Computed values

HSE06+D3(BJ) + transition-state theory with a kT/h prefactor run on O vacancy near the interface of amorphous SiO2 on monolayer MoS2, 8.0 Å into the amorphous SiO2 from interface 1, total charge 0, reaction: Si-Si + a free H atom → Si• + H-Si, or a bridge of H (remark: one path at one site in one model; may include a change elsewhere in the stack; not checked against measurements) finished: log10 kr (s⁻¹, ZPE-corrected, T = 125 °C) = -5.2, log10 kr (s⁻¹, ZPE-corrected, T = 400 °C) = 2.5
r2SCAN + transition-state theory with a kT/h prefactor run on an O vacancy near the interface of SiO2 on the polar faces of GaN, 3.0 Å into the amorphous SiO2 from interface 1, the Ga face, (0001), of GaN against SiO2, total charge +1, reaction: Si-H-Si → Si-Si + H on a nearby anion (remark: one path at one site in one model; the products have a lower arrangement; not checked against measurements) finished: log10 kr (s⁻¹, ZPE-corrected, T = 125 °C) = -5.2, log10 kr (s⁻¹, ZPE-corrected, T = 400 °C) = 2.5
RPBE + transition-state theory with a kT/h prefactor run on Si3≡Si• dangling bond near the HfO2/Si(001) interface, 0.7 Å into the Si from interface 2, the lower (001) face of Si against HfO2, total charge 0, reaction: Si• + H2S → Si-SH + H (remark: one path at one site in one model; a route with other bond changes is lower; the released atom ends up bonded, not free; not checked against measurements) finished: log10 kr (s⁻¹, ZPE-corrected, T = 125 °C) = 1.1, log10 kr (s⁻¹, ZPE-corrected, T = 400 °C) = 6.1
r2SCAN+rVV10 + transition-state theory with a kT/h prefactor run on Ga dangling bond (two Sb and one O neighbours) near the interface of Al2O3 on Ga-terminated GaSb(001), 0.2 Å into the GaSb from interface 1, the upper cation-terminated (001) face of GaSb against Al2O3, total charge 0, reaction: Ga• + H2O → Ga-OH + H (remark: one path at one site in one model; more than one step, with one saddle converged; the released atom ends up bonded, not free; the products have a lower arrangement; not checked against measurements) finished: log10 kr (s⁻¹, ZPE-corrected, T = 125 °C) = 2.8, log10 kr (s⁻¹, ZPE-corrected, T = 400 °C) = 7.1
r2SCAN+rVV10 + transition-state theory with a kT/h prefactor run on a Ge dangling bond (backed by three O) near the interface of GeO2 on Ge(001), 3.7 Å into the amorphous GeO2 from interface 2, total charge 0, reaction: Ge• + H2O → Ge-OH + H (remark: one path at one site in one model; the released atom ends up bonded, not free; not checked against measurements) finished: log10 kr (s⁻¹, ZPE-corrected, T = 125 °C) = -5.7, log10 kr (s⁻¹, ZPE-corrected, T = 400 °C) = 2.1
r2SCAN + transition-state theory with a kT/h prefactor run on near-interface Si dangling-bond defect backed by one Si and two O in SiO2 on Si(001) (model 2), 0.9 Å into the amorphous SiO2 from interface 1, total charge 0, reaction: Si-F + H2O → Si-OH + HF (remark: one path at one site in one model; the products have a lower arrangement; not checked against measurements) finished: log10 kr (s⁻¹, ZPE-corrected, T = 125 °C) = 1.8, log10 kr (s⁻¹, ZPE-corrected, T = 400 °C) = 6.5
HISS + transition-state theory with a kT/h prefactor run on (001) silicon with a Si4O5N2 overlayer, Si dangling bond (backed by three Si, a model of the Pb1 centre) near the interface, 1.0 Å into the Si from interface 2, total charge +1, reaction: Si-H → H in one of that atom's back bonds (remark: one path at one site in one model; the bonds that change differ from those named; the same calculation in HSE06 missed its lab check) finished: log10 kr (s⁻¹, ZPE-corrected, T = 125 °C) = 7.0, log10 kr (s⁻¹, ZPE-corrected, T = 400 °C) = 9.7
r2SCAN + transition-state theory with a kT/h prefactor run on regular near-interface Si-N bond for nitrided SiO2 on polar-face 4H-SiC, 0.3 Å into the amorphous SiO2 from interface 1, the Si face, (0001), of 4H-SiC against nitrided SiO2, total charge 0, reaction: among the atoms of Si-N + HCl, a step that breaks Si-C and Cl-H and forms Si-Cl, Si-C and N-H (remark: one path at one site in one model; a more direct path may be much lower; more than one step, with one saddle converged; not checked against measurements) finished: log10 kr (s⁻¹, ZPE-corrected, T = 125 °C) = -9.5, log10 kr (s⁻¹, ZPE-corrected, T = 400 °C) = -0.1
HISS + transition-state theory with a kT/h prefactor run on an O vacancy near the interface of HfO2 on Ge(001), 2.4 Å into the amorphous HfO2 from interface 1, the upper (001) face of Ge against HfO2, total charge +1, reaction: H in the O vacancy → the vacancy + H on a nearby anion (remark: one path at one site in one model; the vacancy has moved by the end; more than one step, with one saddle converged; a lower spin state wasn't relaxed; not checked against measurements) finished: log10 kr (s⁻¹, ZPE-corrected, T = 125 °C) = -26.2, log10 kr (s⁻¹, ZPE-corrected, T = 400 °C) = -10.0
HSE06 + transition-state theory with a kT/h prefactor run on Ge dangling bond with two Ge and one Si back-bond near the SiO2/Si0.25Ge0.75(001) interface, the Si0.25Ge0.75 relaxed, 0.5 Å into the Si0.25Ge0.75 from interface 2, total charge +1, reaction: Ge-H → bare Ge + H in a nearby bond (remark: one path at one site in one model; the products have a lower arrangement; this method missed its lab check) finished: log10 kr (s⁻¹, ZPE-corrected, T = 125 °C) = 5.3, log10 kr (s⁻¹, ZPE-corrected, T = 400 °C) = 8.6
HSE06 + transition-state theory with a kT/h prefactor run on three-Ga-backed N dangling-bond trap near the HfO2-on-GaN(0001) interface, 1.2 Å into the GaN from interface 2, the N face, (000-1), of GaN against HfO2, total charge 0, reaction: N• + H2 → N-H + H (remark: one path at one site in one model; the released atom ends up bonded, not free; the products have a lower arrangement; not checked against measurements) finished: log10 kr (s⁻¹, ZPE-corrected, T = 125 °C) = -15.0, log10 kr (s⁻¹, ZPE-corrected, T = 400 °C) = -3.3
r2SCAN + transition-state theory with a kT/h prefactor run on an O vacancy near the interface of SiO2 on Si0.75Ge0.25(001) strained to Si, 5.7 Å into the amorphous SiO2 from interface 1, total charge 0, reaction: Si-Si + HF → Si-F + H-Si (remark: one path at one site in one model; not checked against measurements) finished: log10 kr (s⁻¹, ZPE-corrected, T = 125 °C) = -33.3, log10 kr (s⁻¹, ZPE-corrected, T = 400 °C) = -14.2
HSE06 + transition-state theory with a kT/h prefactor run on near-interface N-Si2 dangling bond in the Si2N2O/Si(001) system, 4.7 Å into the amorphous Si2N2O from interface 2, total charge 0, reaction: N• + H2 → N-H + H (remark: one path at one site in one model; the released atom ends up bonded, not free; r2SCAN's zero-point terms may not suit the hybrids; not checked against measurements) finished: log10 kr (s⁻¹, ZPE-corrected, T = 125 °C) = -0.3, log10 kr (s⁻¹, ZPE-corrected, T = 400 °C) = 5.3
RPBE + transition-state theory with a kT/h prefactor run on unsaturated bond on a Si atom bonded to three O atoms, close to the interface of SiO2 on Si0.5Ge0.5(001) strained to match Si, 3.6 Å into the amorphous SiO2 from interface 2, total charge 0, reaction: Si-H + H2O → Si-OH + H2 (remark: one path at one site in one model; an end point may not be fully relaxed; the products have a lower arrangement; not checked against measurements) finished: log10 kr (s⁻¹, ZPE-corrected, T = 125 °C) = -10.2, log10 kr (s⁻¹, ZPE-corrected, T = 400 °C) = -0.5
HSE06 + transition-state theory with a kT/h prefactor run on near-interface Si dangling bond (two O and one Ge back-bonds) at SiO2/Ge(001), 1.1 Å into the amorphous SiO2 from interface 2, total charge 0, reaction: Si• + HCl → Si-Cl + H (remark: one path at one site in one model; the products have a lower arrangement; not checked against measurements) finished: log10 kr (s⁻¹, ZPE-corrected, T = 125 °C) = 9.7, log10 kr (s⁻¹, ZPE-corrected, T = 400 °C) = 11.3